Calculated properties

1. In at the Σ5 symmetric tilt grain boundary on the (310) plane with [001] tilt axis in fcc Ir, one solute atom per 0.94 nm²: RPBE (remark: the same calculation in r2SCAN missed its lab check) segregation energy at the preferred site with respect to the substitutional position in bulk Ir (negative = exothermic) -1.17 eV
2. zirconium at the coincidence interface of iridium (111) with silicon-terminated 3C-SiC(111), one solute atom per 0.77 nm², matched at 4:3 surface cells, rotated by 30°, SiC strained by 1.9% and 1.9%: RPBE (remark: not checked against measurements; an idealized interface, with no sites tried inside the SiC) segregation energy at the preferred site with respect to the substitutional position in bulk Ir (negative = exothermic) -0.78 eV
3. P segregated to the coincidence interface between Ir(111) and TiN(001), substituting on the most compressed Ir site, one solute atom per 1.02 nm², matched at 16:11 surface cells, rotated by 4.3°, TiN strained by 3.6% and 0.3%: r2SCAN meta-GGA (remark: not checked against measurements; an idealized interface, with no sites tried inside the TiN) segregation energy ΔE_seg from a bulk Ir substitutional site (negative if bound) -0.46 eV